First-principles data

1. CrB2 [P6_3/mmc], neutral chromium vacancy (VCr), cell size N_atoms = 48: r²SCAN+rVV10 density of states within about 0.4 eV of the Fermi level 0.331 states/eV per atom
2. AlPd5Mg2(100) slab [Pbam], 10.8 Å thick film: HISS calculated band gap 0.00 eV